Relaxed structures from a DFT study of these cases:
- interstitial Cl in NbC (Fm-3m)
- a neutral C vacancy in NbC (Fm-3m)
- Cl trapped at a vacancy of C in NbC (Fm-3m)
- a neutral Nb vacancy in NbC (Fm-3m)
- Cl trapped at a vacancy of Nb in NbC (Fm-3m)
- Cl migration by the interstitial mechanism in NbC (Fm-3m); at rest Cl takes a site of C and pushes that atom out

They can include metastable forms, forms that only their symmetry keeps from distorting, and reference structures, such as a clean host or a free molecule. Many lattices were held, and may come from another functional. Learned potentials proposed many of the starting structures, and made any amorphous part.

A supercell (64 C, 1 Cl and 64 Nb atoms), relaxed in r2SCAN:
129
Lattice="0 9.015 9.015 9.015 0 9.015 9.015 9.015 0" pbc="T T T"
Nb 0.017 0.016 0.008
Nb 4.479 4.475 0.026
Cl 2.275 2.162 2.227
C 4.492 4.504 2.251
Nb 8.936 6.705 2.269
C 6.723 6.753 2.253
Nb 6.735 8.991 2.266
C 8.901 9.007 2.291
Nb 10.962 8.684 2.56
Nb 4.499 0.008 4.495
C 4.49 2.244 4.486
Nb 0.018 4.492 4.495
C 2.245 4.502 4.515
Nb 4.479 4.492 4.477
C 6.756 4.503 4.514
Nb 2.247 6.75 4.527
C 4.5 6.757 4.509
Nb 6.743 6.761 4.489
Nb 4.513 9.007 4.515
C 6.728 9.014 4.494
Nb 6.747 11.272 4.531
C 9.01 11.285 4.511
C 8.973 6.732 4.551
Nb 11.26 6.687 4.591
C 11.231 9.009 4.618
Nb 8.929 9.062 4.587
Nb 11.252 11.294 4.779
C 4.545 9.035 6.669
Nb 6.827 8.999 6.693
C 13.531 9.014 6.749
C 6.776 11.301 6.745
Nb 4.521 2.254 6.759
C 6.764 2.251 6.757
Nb 2.268 4.542 6.775
C 4.518 4.513 6.761
Nb 6.756 4.507 6.772
C 9.007 4.503 6.765
Nb 4.496 6.749 6.771
Nb 0.023 6.779 6.779
C 2.261 6.772 6.793
C 6.773 6.751 6.752
Nb 9.021 6.753 6.769
C 11.268 6.754 6.798
Nb 13.513 6.763 6.78
C 9.027 9.011 6.792
Nb 11.257 8.995 6.79
Nb 9.002 11.282 6.779
C 11.269 11.275 6.827
C 9.012 13.539 6.773
Nb 4.768 9.192 8.751
C 4.584 6.71 8.939
C 9.034 2.248 9.032
Nb 6.764 2.257 8.991
C 6.761 4.512 9.005
Nb 9.045 4.475 9.043
C 11.27 4.509 9.031
Nb 6.74 6.737 9.033
C 9.015 6.76 9.024
Nb 11.292 6.773 9.01
C 13.531 6.773 9.004
Nb 15.746 6.758 9.034
C 6.849 9.035 8.976
Nb 9.008 9.016 9.013
C 11.279 9.016 9.038
Nb 13.526 9.046 9.01
C 15.788 9.012 9.004
C 4.537 11.314 8.983
Nb 6.823 11.33 8.975
C 9.04 11.283 9.024
Nb 11.268 11.256 8.979
C 13.526 11.273 9.01
C 6.774 13.547 9.005
Nb 9.046 13.548 9.031
C 11.274 13.53 9.025
Nb 13.513 13.492 9.023
C 9.017 15.771 9.021
Nb 2.323 6.764 9.074
C 2.385 9.088 9.184
C 3.385 8.584 10.135
C 4.339 9.073 11.133
Nb 13.522 6.766 11.248
Nb 13.469 15.745 11.228
Nb 6.745 4.549 11.253
C 9.008 4.497 11.277
Nb 11.248 4.749 11.29
C 6.732 6.77 11.263
Nb 8.995 6.758 11.281
C 11.253 6.808 11.284
Nb 6.776 8.993 11.28
C 9.002 9.012 11.277
Nb 11.263 8.978 11.27
C 13.495 9.017 11.257
Nb 4.791 11.315 11.264
C 6.842 11.265 11.26
Nb 8.966 11.266 11.272
C 11.267 11.255 11.27
Nb 13.564 11.27 11.266
C 15.708 11.274 11.269
Nb 17.752 11.282 11.279
Nb 6.766 13.529 11.26
C 9.009 13.499 11.277
Nb 11.255 13.53 11.278
C 13.513 13.526 11.263
C 11.169 15.632 11.374
Nb 6.737 6.786 13.493
C 8.998 6.769 13.542
C 6.745 9.01 13.514
Nb 8.993 9.021 13.538
C 11.257 9.011 13.534
Nb 6.765 11.249 13.538
C 9.011 11.262 13.525
C 13.513 11.279 13.497
Nb 9.017 13.5 13.522
C 11.26 13.498 13.528
Nb 13.504 13.547 13.496
C 15.763 13.537 13.524
C 13.514 15.771 13.521
Nb 11.261 11.271 13.559
C 11.279 11.268 15.689
Nb 13.546 11.321 15.717
Nb 6.776 9.011 15.755
C 9.021 9.008 15.789
Nb 11.257 9 15.77
Nb 9.013 11.254 15.776
Nb 11.274 13.527 15.768
C 13.533 13.545 15.762
Nb 15.774 13.554 15.781
C 15.78 15.786 15.771
Nb 11.269 11.308 17.743

A supercell (64 C, 1 Cl and 64 Nb atoms), relaxed in r2SCAN:
129
Lattice="0 9.015 9.015 9.015 0 9.015 9.015 9.015 0" pbc="T T T"
Nb 4.447 4.446 0.03
C 1.125 0.572 1.133
C 9.184 9.017 2.101
C 6.767 6.764 2.247
C 4.51 4.51 2.26
Nb 8.99 6.726 2.283
Nb 4.544 6.786 2.253
Nb 6.778 8.996 2.267
Cl 2.389 2.362 2.385
Nb 0.031 4.446 4.447
Nb 4.53 0.043 4.529
C 4.509 2.264 4.509
C 2.26 4.509 4.508
Nb 4.49 4.489 4.49
C 6.767 4.521 4.506
Nb 2.255 6.785 4.543
C 4.52 6.769 4.519
Nb 6.77 6.774 4.488
C 9.019 6.761 4.506
Nb 4.514 9.019 4.511
C 6.783 9.014 4.492
Nb 9.042 9.042 4.526
Nb 6.774 11.25 4.515
C 9.044 11.26 4.476
Nb 11.267 6.7 4.578
C 11.301 9.002 4.589
Nb 11.265 11.265 4.825
Nb 6.681 0.026 6.68
C 6.733 2.269 6.732
Nb 8.969 2.285 6.742
C 8.997 4.519 6.745
Nb 9.016 6.761 6.734
Nb 6.727 9.023 6.728
C 4.507 4.521 6.766
Nb 6.759 4.507 6.759
Nb 11.247 4.521 6.758
C 2.247 6.765 6.767
Nb 4.487 6.775 6.77
C 6.753 6.767 6.753
C 11.263 6.753 6.783
Nb 13.508 6.754 6.77
Nb 2.269 8.996 6.773
C 4.493 9.015 6.783
C 9.004 9.013 6.753
Nb 11.291 8.982 6.789
C 13.506 9.004 6.784
Nb 4.516 11.249 6.772
C 6.755 11.262 6.754
Nb 8.992 11.276 6.784
Nb 13.53 11.27 6.782
Nb 6.769 13.495 6.767
C 9.002 13.512 6.757
Nb 11.254 13.555 6.786
C 11.261 11.269 6.868
C 8.895 2.316 8.893
Nb 6.744 2.286 8.968
C 6.746 4.519 8.996
Nb 9.041 4.544 9.041
C 11.261 4.504 9.027
Nb 2.283 6.727 8.991
Nb 15.72 6.709 9.014
C 4.506 6.762 9.019
Nb 6.733 6.761 9.015
C 9.001 6.775 9.001
Nb 11.284 6.777 9.001
C 13.512 6.752 9.013
Nb 4.524 9.044 9.043
C 6.752 9.013 9.003
Nb 8.991 9.001 8.991
C 11.252 9.026 9.037
Nb 13.543 9.028 9.033
C 15.687 8.991 8.97
C 4.477 11.261 9.043
Nb 6.785 11.276 8.991
C 9.014 11.268 9.013
Nb 11.258 11.27 8.99
C 13.504 11.275 9.03
C 6.758 13.512 9.002
C 11.263 13.52 9.028
Nb 13.491 13.524 9.016
Nb 9.042 13.551 9.041
C 8.989 15.757 8.988
C 2.098 9.023 9.19
Nb 17.834 11.293 11.148
Nb 6.76 4.52 11.246
C 15.756 11.264 11.244
C 9.028 4.503 11.261
Nb 11.265 4.816 11.264
Nb 4.578 6.7 11.266
C 6.784 6.753 11.262
Nb 9.001 6.777 11.283
C 11.283 6.86 11.282
C 4.588 9.002 11.301
Nb 6.789 8.982 11.29
C 9.038 9.025 11.251
Nb 11.267 8.983 11.267
C 13.547 9.023 11.28
Nb 4.827 11.266 11.265
C 6.869 11.269 11.26
Nb 8.992 11.27 11.258
C 11.293 11.273 11.291
Nb 13.556 11.274 11.276
C 9.029 13.519 11.263
Nb 11.279 13.54 11.278
C 13.534 13.502 11.272
Nb 6.787 13.555 11.253
C 11.298 15.685 11.298
Nb 11.485 17.702 11.486
Nb 6.769 6.754 13.507
C 9.013 6.752 13.511
C 6.784 9.004 13.506
Nb 9.033 9.028 13.542
C 11.28 9.023 13.546
Nb 6.782 11.27 13.53
C 9.03 11.275 13.503
C 13.535 11.26 13.534
Nb 9.017 13.524 13.49
C 11.273 13.502 13.533
Nb 13.525 13.502 13.524
C 15.778 13.514 13.521
C 13.545 15.745 13.545
Nb 11.277 11.274 13.555
Nb 9.016 6.71 15.719
C 8.971 8.991 15.686
C 11.245 11.264 15.754
C 13.522 13.514 15.777
C 15.759 15.754 15.758
Nb 11.149 11.295 17.83
Nb 17.772 17.895 17.771

A supercell (64 C, 1 Cl and 64 Nb atoms), relaxed in r2SCAN:
129
Lattice="0 9.015 9.015 9.015 0 9.015 9.015 9.015 0" pbc="T T T"
Nb 6.766 6.751 0.023
Cl 2.254 2.329 2.34
C 4.504 4.511 2.256
Nb 4.528 6.785 2.257
C 6.766 6.756 2.257
Nb 6.77 8.983 2.273
C 9.02 9.009 2.261
C 4.504 2.249 4.502
Nb 6.765 2.246 4.534
Nb 0.015 4.484 4.484
C 2.255 4.511 4.511
Nb 4.499 4.484 4.483
C 6.766 4.507 4.513
Nb 2.242 6.775 4.54
C 4.521 6.761 4.512
Nb 6.779 6.762 4.49
C 9.008 6.752 4.511
C 6.76 9.007 4.513
Nb 9.062 9.03 4.478
C 11.271 9.014 4.507
Nb 13.481 9.032 4.488
Nb 6.747 11.261 4.538
C 9.02 11.266 4.501
Nb 11.256 6.711 4.576
Nb 11.277 11.276 4.797
C 9 4.527 6.746
Nb 11.266 4.592 6.676
C 2.257 6.706 6.726
Nb 6.742 9.023 6.744
C 6.764 2.253 6.758
C 4.522 4.499 6.761
Nb 6.768 4.495 6.776
Nb 4.514 6.743 6.757
C 6.762 6.759 6.76
Nb 9.005 6.778 6.761
C 11.271 6.786 6.767
Nb 13.537 6.77 6.766
C 4.504 9.004 6.771
C 9.005 9.009 6.765
Nb 11.279 9.005 6.779
C 13.535 9.006 6.765
Nb 4.503 11.265 6.764
C 6.761 11.268 6.758
Nb 9.012 11.251 6.778
Nb 13.527 11.258 6.777
Nb 6.764 13.511 6.776
C 9.005 13.514 6.762
Nb 11.269 13.481 6.756
C 11.27 11.239 6.854
Nb 11.259 2.572 8.713
C 2.248 8.547 8.877
Nb 6.774 2.26 8.983
C 9.013 2.292 9.008
C 6.759 4.512 9.008
Nb 9.031 4.531 9.042
Nb 13.509 4.534 9.045
C 11.271 4.643 9.041
C 4.52 6.727 9.007
Nb 6.737 6.753 9.036
C 9.004 6.781 9.011
Nb 11.285 6.804 8.969
C 13.539 6.784 9.011
Nb 4.609 9.026 9.028
C 6.761 9.009 9.011
Nb 8.957 9.021 9.024
C 11.271 9.015 9.024
Nb 13.588 9.018 9.014
C 15.78 9.008 9.01
Nb 17.937 9.033 9.04
Nb 11.263 11.243 8.988
C 4.512 11.307 9.009
Nb 6.767 11.278 8.983
C 9.011 11.251 9.022
C 13.53 11.252 9.022
C 11.27 13.406 9.034
C 6.769 13.526 9.008
Nb 9.026 13.481 9.022
Nb 13.516 13.485 9.023
Nb 11.284 15.55 8.95
C 9.007 15.739 9.008
C 2.271 9.704 9.468
Nb 6.752 4.53 11.253
C 9.02 4.51 11.271
Nb 11.272 4.814 11.304
C 6.758 6.756 11.272
Nb 8.995 6.782 11.278
C 11.27 6.848 11.255
C 4.506 9.009 11.276
Nb 6.766 8.981 11.29
C 9.015 9.017 11.271
Nb 11.268 8.986 11.294
C 13.526 9.016 11.272
Nb 4.774 11.268 11.254
C 6.824 11.263 11.268
Nb 8.954 11.256 11.268
C 11.27 11.256 11.276
Nb 13.584 11.253 11.268
C 15.717 11.264 11.268
Nb 17.764 11.27 11.25
Nb 6.767 13.541 11.253
C 9.015 13.503 11.271
Nb 11.274 13.497 11.291
C 13.527 13.505 11.268
Nb 9.016 15.746 11.263
C 11.272 15.653 11.281
Nb 13.526 15.751 11.257
Nb 11.261 17.733 11.322
Nb 6.774 6.759 13.504
C 9.006 6.759 13.527
C 6.766 9.005 13.528
Nb 9.034 9.017 13.517
C 11.269 9.02 13.504
Nb 13.508 9.02 13.533
C 9.015 11.265 13.519
Nb 11.277 11.263 13.546
C 13.526 11.263 13.521
Nb 9.007 13.51 13.514
C 11.272 13.509 13.503
Nb 13.532 13.509 13.513
C 15.773 13.521 13.527
C 13.532 15.765 13.526
Nb 11.275 8.972 15.656
C 11.27 11.279 15.704
Nb 6.77 9.024 15.757
C 9.023 9.005 15.784
Nb 9.022 11.255 15.78
C 13.541 13.541 15.757
C 15.78 15.772 15.774
Nb 18.026 15.766 15.767

A supercell (64 C, 1 Cl and 64 Nb atoms), relaxed in r2SCAN:
129
Lattice="0 9.015 9.015 9.015 0 9.015 9.015 9.015 0" pbc="T T T"
Nb 6.772 6.749 0.028
Nb 2.24 0.111 2.254
C 2.256 2.26 2.254
C 4.506 4.511 2.254
C 6.758 6.761 2.254
Nb 8.906 6.778 2.254
Nb 6.804 9.009 2.255
C 9.035 8.998 2.254
Nb 9.024 11.229 2.253
Nb 2.269 2.245 4.48
C 4.509 2.258 4.506
Nb 6.747 2.263 4.51
C 2.256 4.497 4.479
Nb 4.515 4.509 4.534
C 6.762 4.509 4.508
Nb 9.008 4.512 4.535
C 4.521 6.763 4.482
Nb 6.786 6.756 4.482
C 6.772 9.012 4.514
Nb 9.039 9.011 4.515
Nb 13.509 9.022 4.535
C 9.017 11.261 4.515
Nb 9.019 13.517 4.508
C 9.011 6.764 4.553
C 11.268 9.021 4.553
Nb 11.272 6.747 4.86
C 2.25 6.766 6.572
Nb 2.227 4.502 6.701
C 4.508 4.512 6.673
Nb 4.517 6.791 6.702
C 4.516 9.022 6.745
C 9.01 13.519 6.745
Nb 6.758 0.011 6.765
Nb 4.516 2.236 6.751
C 6.768 2.252 6.758
Nb 9.006 2.259 6.765
Nb 6.782 4.5 6.754
C 9.01 4.502 6.779
Nb 11.241 4.5 6.821
C 6.766 6.772 6.755
Nb 9.008 6.756 6.812
Nb 13.531 6.79 6.822
Nb 6.759 9.026 6.758
C 9.011 9.021 6.777
Nb 11.277 9.026 6.81
C 13.529 9.023 6.778
Nb 4.518 11.251 6.77
C 6.766 11.265 6.765
Nb 9.007 11.275 6.758
C 11.261 11.266 6.755
Nb 6.781 13.517 6.772
C 11.267 6.768 6.951
Nb 4.494 4.515 8.723
Nb 2.271 6.762 8.662
C 9.02 2.246 9.01
Nb 6.741 2.284 9.025
C 6.747 4.51 9.023
Nb 9.021 4.518 9.014
C 11.27 4.496 9.042
C 4.52 6.763 8.967
C 9.006 6.769 9.032
Nb 11.276 6.769 9.032
C 13.536 6.762 9.044
C 2.254 9.022 8.97
Nb 4.506 9.024 8.988
C 6.767 9.025 9.006
Nb 9.008 9.008 9.032
C 11.264 9.025 9.033
Nb 13.531 9.013 9.015
C 15.787 9.015 9.008
Nb 2.262 11.247 9.041
C 4.509 11.271 9.015
Nb 6.756 11.285 9.013
C 9.006 11.264 9.005
C 13.523 11.283 9.021
C 6.76 13.523 9.017
Nb 9.011 13.539 8.988
C 11.268 13.512 8.966
C 9.011 15.78 8.97
Nb 9.022 18.009 9.008
Nb 6.727 6.736 9.057
Nb 11.287 11.293 9.051
C 11.31 15.716 10.646
Nb 7.019 4.502 11.27
C 9.073 4.499 11.269
Nb 11.231 4.481 11.267
C 6.775 6.758 11.271
Nb 8.999 6.789 11.27
C 11.276 6.757 11.269
Nb 13.552 6.801 11.271
Nb 4.63 7.046 11.271
Nb 6.767 9.026 11.269
C 9.011 9.021 11.269
Nb 11.244 9.034 11.268
C 13.534 8.96 11.269
C 4.5 9.095 11.269
Nb 13.53 11.013 11.269
Nb 4.514 11.231 11.27
C 6.757 11.276 11.269
Nb 9.007 11.266 11.269
C 11.274 11.257 11.268
C 15.775 11.273 11.269
Nb 10.987 13.402 11.269
Nb 6.802 13.518 11.268
C 8.938 13.533 11.269
Cl 13.483 13.565 11.269
C 11.329 15.739 11.891
C 9.008 6.769 13.505
Nb 11.263 6.757 13.506
C 6.769 9.026 13.533
Nb 9.024 9.024 13.506
C 11.264 9.027 13.506
Nb 13.515 9.012 13.524
C 9.008 11.266 13.533
Nb 11.297 11.305 13.482
C 13.522 11.285 13.516
Nb 15.749 11.292 13.513
C 15.765 13.525 13.518
Nb 15.755 15.76 13.488
C 11.27 13.512 13.572
C 13.536 15.78 13.572
Nb 13.518 13.538 13.816
Nb 9.007 6.756 15.728
Nb 11.276 9.024 15.726
C 9.011 9.022 15.761
C 11.261 11.267 15.783
C 15.782 15.786 15.784
C 13.521 13.525 15.865
Nb 13.524 13.518 18.004

A supercell (63 C, 1 Cl and 64 Nb atoms), relaxed in r2SCAN:
128
Lattice="0 9.015 9.015 9.015 0 9.015 9.015 9.015 0" pbc="T T T"
Nb 0.016 0.016 0.017
Nb 4.481 4.481 0.02
Nb 6.751 6.751 0.009
Nb 6.768 4.529 2.245
Nb 4.529 6.768 2.245
Cl 2.251 2.253 2.254
C 4.502 4.502 2.255
C 6.761 6.761 2.254
Nb 8.993 6.753 2.263
Nb 6.754 8.993 2.263
C 9.02 9.02 2.253
Nb 4.481 0.019 4.481
Nb 6.768 2.244 4.529
C 4.502 2.254 4.502
Nb 0.019 4.481 4.482
C 2.254 4.502 4.502
Nb 4.491 4.491 4.491
C 6.765 4.513 4.514
Nb 11.258 6.746 4.53
Nb 2.245 6.768 4.528
C 4.513 6.765 4.514
Nb 6.771 6.772 4.498
C 9.009 6.757 4.514
C 6.757 9.009 4.514
Nb 9.041 9.041 4.488
C 11.268 9.022 4.5
Nb 6.747 11.258 4.53
C 9.022 11.268 4.5
Nb 11.274 11.274 4.785
Nb 11.257 4.53 6.746
Nb 4.53 11.258 6.747
Nb 6.75 0.009 6.751
Nb 4.529 2.245 6.769
C 6.761 2.254 6.761
Nb 8.993 2.262 6.754
Nb 2.244 4.529 6.769
C 4.513 4.513 6.765
Nb 6.772 4.498 6.772
C 9.009 4.514 6.757
Nb 0.009 6.751 6.751
C 2.253 6.761 6.761
Nb 4.498 6.772 6.771
C 6.761 6.761 6.762
Nb 9.024 6.752 6.753
C 11.269 6.761 6.761
Nb 13.513 6.77 6.771
Nb 2.263 8.993 6.754
C 4.513 9.009 6.757
Nb 6.751 9.024 6.752
C 9.01 9.01 6.768
Nb 11.28 8.992 6.776
C 13.528 9.009 6.766
C 6.761 11.269 6.761
Nb 8.992 11.279 6.776
C 11.268 11.268 6.835
Nb 6.771 13.513 6.77
C 9.009 13.528 6.766
Nb 6.753 2.262 8.993
C 9.02 2.253 9.021
C 6.757 4.514 9.009
Nb 9.041 4.488 9.041
C 11.268 4.5 9.022
Nb 2.262 6.753 8.994
C 4.513 6.757 9.009
Nb 6.752 6.752 9.024
C 9.01 6.768 9.01
Nb 11.279 6.776 8.993
C 13.528 6.765 9.009
C 2.253 9.021 9.02
Nb 4.488 9.041 9.041
C 6.768 9.01 9.01
Nb 9.019 9.019 9.02
C 11.268 9.017 9.017
Nb 13.519 9.025 9.025
C 15.772 9.009 9.009
C 4.499 11.268 9.023
Nb 6.775 11.279 8.992
C 9.017 11.268 9.017
Nb 11.265 11.266 8.977
C 13.519 11.269 9.018
C 6.765 13.528 9.009
Nb 9.025 13.519 9.025
C 11.268 13.519 9.018
Nb 13.512 13.512 9.018
C 9.009 15.772 9.009
Nb 6.746 4.53 11.258
C 9.022 4.5 11.269
Nb 11.274 4.784 11.274
Nb 4.53 6.746 11.258
C 6.761 6.761 11.269
Nb 8.992 6.776 11.279
C 11.268 6.834 11.268
C 4.5 9.022 11.269
Nb 6.776 8.992 11.279
C 9.017 9.017 11.268
Nb 11.265 8.976 11.265
C 13.519 9.018 11.269
Nb 4.784 11.274 11.274
C 6.834 11.268 11.268
Nb 8.976 11.266 11.265
C 11.268 11.269 11.269
Nb 13.561 11.272 11.272
C 15.702 11.269 11.269
Nb 17.752 11.263 11.263
C 9.018 13.519 11.269
C 13.52 13.52 11.27
Nb 11.272 13.56 11.272
C 11.269 15.702 11.269
Nb 11.263 17.752 11.263
Nb 6.77 6.771 13.514
C 9.009 6.766 13.528
C 6.765 9.009 13.528
Nb 9.025 9.025 13.519
C 11.268 9.018 13.519
Nb 13.512 9.018 13.512
C 9.018 11.268 13.519
C 13.52 11.269 13.52
Nb 9.017 13.512 13.513
C 11.269 13.52 13.52
Nb 13.518 13.518 13.518
C 15.769 13.527 13.528
C 13.527 15.769 13.528
Nb 11.272 11.272 13.561
C 11.269 11.269 15.703
C 9.009 9.009 15.773
C 13.527 13.527 15.77
C 15.776 15.776 15.776
Nb 11.263 11.263 17.753

A supercell (64 C, 1 Cl and 63 Nb atoms), relaxed in r2SCAN:
128
Lattice="0 9.015 9.015 9.015 0 9.015 9.015 9.015 0" pbc="T T T"
Nb 2.193 2.192 0.023
C 6.781 6.771 2.236
C 2.249 2.25 2.254
Nb 2.261 4.51 2.267
C 4.505 4.508 2.252
Nb 6.751 4.502 2.261
Nb 6.748 9.015 2.355
C 9.152 9.014 2.48
Nb 2.254 2.281 4.49
C 4.501 2.256 4.501
C 2.252 4.509 4.511
Nb 4.528 4.512 4.479
C 6.758 4.511 4.505
Nb 8.993 4.504 4.541
Nb 2.251 6.738 4.53
C 4.5 6.761 4.51
Nb 6.75 6.791 4.479
C 9.013 6.754 4.519
C 6.746 9.015 4.506
C 11.28 9.012 4.532
Nb 13.487 9.014 4.527
Nb 6.761 11.237 4.522
C 9.014 11.273 4.518
Nb 8.988 13.523 4.542
Nb 4.448 9.013 4.577
Nb 9.052 9.012 4.556
C 6.753 2.267 6.743
Nb 2.249 4.51 6.749
Nb 6.761 4.518 6.743
Nb 6.758 9.014 6.743
C 13.513 9.015 6.747
Nb 4.491 2.276 6.762
C 4.502 4.513 6.757
C 9.014 4.511 6.76
Nb 4.532 6.748 6.768
C 2.24 6.762 6.766
C 6.75 6.764 6.759
Nb 8.976 6.791 6.767
C 11.272 6.755 6.76
C 4.485 9.014 6.769
C 9.017 9.013 6.791
Nb 11.268 9.008 6.804
Nb 9.03 11.234 6.769
C 6.75 11.27 6.758
C 11.272 11.27 6.757
Nb 6.76 13.512 6.751
C 9.015 13.512 6.759
C 15.634 9.049 8.818
Nb 6.749 2.415 8.972
C 9.026 2.373 9.003
C 6.756 4.533 9.012
C 11.265 4.51 9.016
Nb 13.461 4.494 9.043
Nb 9.06 4.578 8.978
Nb 6.768 6.709 9.036
C 13.526 6.748 9.014
Nb 2.189 6.816 8.999
C 4.497 6.769 9.013
C 9.017 6.787 9.018
Nb 11.262 6.788 8.997
C 2.271 9.012 9.022
Nb 4.588 9.015 8.967
C 6.772 9.017 9.01
Nb 8.983 9.017 9.041
C 11.273 9.011 9.025
Nb 13.52 9.009 8.98
C 9.017 11.237 9.017
Nb 11.282 11.233 9.042
C 4.494 11.262 9.012
Nb 6.759 11.317 9.001
C 13.522 11.279 9.012
Nb 9.073 13.437 8.981
C 6.754 13.514 9.013
C 11.27 13.514 9.015
Nb 13.466 13.534 9.037
Nb 6.785 15.637 9.021
C 9.049 15.621 8.997
Cl 17.218 8.967 9.398
Nb 2.212 9.018 11.215
C 15.793 11.254 11.244
Nb 9.012 2.321 11.277
C 9.013 4.512 11.27
Nb 9.042 6.727 11.257
Nb 4.475 6.795 11.258
C 6.756 6.763 11.265
C 11.274 6.761 11.276
Nb 13.504 6.792 11.261
C 4.508 9.013 11.26
Nb 6.758 9.016 11.286
C 9.024 9.012 11.255
Nb 11.294 9.019 11.251
C 13.54 9.014 11.279
Nb 4.525 11.233 11.258
Nb 13.561 11.238 11.26
C 6.756 11.267 11.264
Nb 8.984 11.304 11.263
C 11.273 11.263 11.278
C 9.016 13.511 11.269
Nb 11.284 13.507 11.283
C 13.521 13.524 11.269
Nb 15.769 13.528 11.274
Nb 9.065 15.694 11.289
C 11.269 15.774 11.27
Nb 6.754 6.779 13.492
C 9.016 6.764 13.522
C 6.763 9.013 13.468
Nb 9.04 9.014 13.455
C 11.255 9.015 13.526
Nb 6.762 11.252 13.523
C 9.014 11.264 13.524
Nb 11.261 11.287 13.5
C 13.516 11.268 13.526
C 11.268 13.517 13.527
Nb 13.542 13.517 13.495
C 15.774 13.518 13.52
C 13.518 15.773 13.516
Nb 11.282 15.747 13.551
Nb 6.75 9.021 15.634
C 8.987 9.014 15.725
Nb 11.196 9.01 15.839
Nb 9.022 11.225 15.808
C 11.252 11.263 15.782
Nb 13.489 11.283 15.788
Nb 11.264 13.525 15.766
C 13.516 13.514 15.776
Nb 13.56 15.75 15.779
C 15.774 15.774 15.768
Nb 17.995 15.813 15.808

A supercell (64 C, 1 Cl and 63 Nb atoms), relaxed in r2SCAN:
128
Lattice="0 9.015 9.015 9.015 0 9.015 9.015 9.015 0" pbc="T T T"
Nb 6.71 6.722 0.021
C 8.473 8.435 0.581
C 9.013 8.98 1.868
C 2.244 2.248 2.246
C 4.505 4.508 2.267
C 6.746 6.743 2.274
Nb 6.711 9 2.292
Nb 11.214 9.012 2.498
C 4.509 2.256 4.513
Nb 0.026 4.481 4.509
C 2.251 4.506 4.51
Nb 4.476 4.514 4.524
C 6.753 4.504 4.513
Nb 2.257 6.745 4.502
C 4.505 6.751 4.505
Nb 6.743 6.769 4.505
C 9.006 6.759 4.522
Nb 4.556 9.008 4.493
C 6.766 9.015 4.511
Nb 6.778 11.25 4.503
C 9.008 11.264 4.502
Nb 11.257 11.277 4.514
Nb 8.976 9.028 4.552
C 11.266 9.015 4.563
Nb 9.019 6.762 6.732
Nb 6.762 9.02 6.747
C 9.021 9.021 6.739
Nb 11.275 9.012 6.696
C 6.757 11.282 6.747
C 6.776 2.252 6.764
Nb 2.255 4.507 6.754
C 4.51 4.502 6.761
Nb 6.753 4.504 6.776
C 9.009 4.521 6.757
C 2.241 6.772 6.765
Nb 4.469 6.802 6.803
C 6.754 6.756 6.757
C 11.277 6.769 6.759
Nb 13.535 6.79 6.789
C 4.489 9.021 6.761
C 13.547 9.019 6.779
Nb 4.471 11.239 6.788
Nb 13.527 11.237 6.789
Nb 9.029 11.28 6.756
C 11.281 11.271 6.761
Nb 6.76 13.53 6.775
C 9.008 13.53 6.766
Nb 6.835 2.242 9.001
C 9.038 2.342 9.007
Nb 11.205 2.529 9.012
Nb 4.556 4.472 9.007
C 6.758 4.518 9.015
Nb 8.948 4.579 9.019
C 11.258 4.582 9.011
Nb 11.291 6.716 9.011
C 4.465 6.769 9.015
Nb 6.76 6.772 9.028
C 9.022 6.797 9.005
C 13.524 6.773 9.015
Cl 2.111 9.04 8.994
Nb 4.729 9.024 9.006
C 6.816 9.029 9.002
Nb 8.99 9.008 9.019
C 11.305 9.024 9.011
Nb 13.465 9.02 9.009
C 16.235 8.997 9.035
C 4.49 11.267 9.012
Nb 6.77 11.283 9.008
C 9.023 11.293 9.006
Nb 11.276 11.333 9.018
C 13.544 11.253 9.013
Nb 4.556 13.539 9.005
C 6.763 13.52 9.013
Nb 8.972 13.479 9.024
C 11.264 13.471 9.017
Nb 11.22 15.539 9.012
C 9.011 16.16 9.045
Nb 9.028 2.262 11.233
Nb 4.464 6.798 11.227
C 9.023 9.023 11.235
Nb 4.477 11.234 11.237
Nb 13.545 11.248 11.241
Nb 6.766 4.514 11.253
C 9.005 4.519 11.27
Nb 11.259 4.523 11.289
C 6.752 6.756 11.275
Nb 9.022 6.759 11.274
C 11.264 6.766 11.264
Nb 13.509 6.771 11.256
C 4.46 9.017 11.257
Nb 6.77 9.014 11.26
Nb 11.289 9.011 11.309
C 13.522 9.016 11.259
C 6.751 11.275 11.274
Nb 9.004 11.298 11.264
C 11.279 11.271 11.262
C 15.778 11.27 11.272
Nb 6.755 13.52 11.262
C 9.005 13.51 11.273
Nb 11.262 13.524 11.28
C 13.526 13.517 11.273
Nb 9.029 15.711 11.341
C 11.263 15.776 11.271
C 11.259 9.02 13.449
Nb 6.753 6.776 13.505
C 9.007 6.76 13.513
C 6.757 9.015 13.512
Nb 8.954 9.035 13.451
Nb 6.766 11.255 13.534
C 9.009 11.274 13.511
Nb 11.262 11.293 13.493
C 13.528 11.274 13.51
Nb 9.042 13.503 13.522
C 11.272 13.524 13.521
Nb 13.498 13.532 13.532
C 15.776 13.523 13.522
Nb 11.276 15.763 13.529
C 13.527 15.771 13.526
Nb 13.571 18.017 13.565
Nb 11.205 9.022 15.504
C 9.036 9.024 15.686
Nb 9.033 6.788 15.765
Nb 6.842 9.022 15.786
Nb 9.042 11.256 15.799
C 11.268 11.272 15.775
Nb 11.283 13.549 15.754
C 13.532 13.531 15.77
C 15.781 15.773 15.776
